First-principles data

| formula | system | method | remark | E_tot − E_tot(polar) [meV per 8-atom cell] |
|---|---|---|---|---|
| NbOI2-type TaOBrI monolayer with Br-bridged metal dimers (Br and I alternating on the bridges) | PE phase, fixed FE cell | r2SCAN+rVV10 | not checked against measurements; it has no polar well | 0.0 |
| an NbOI2-type monolayer of NbOFCl (F above, Cl below) | in a form with no polar shift, on the polar form's lattice | HSE06 on r2SCAN+rVV10 geometries | not checked against measurements | 33.24 |
| NbOI2-type TaOI2 monolayer | PE phase, fixed FE cell | r2SCAN+rVV10 | not checked against measurements; it has no polar well | 0.0 |
| NbOI2-type TiOBr2 monolayer | antipolar stripe order, every second row of cells reversed, lattice of the polar phase | r2SCAN+rVV10 | not checked against measurements | 0.3 |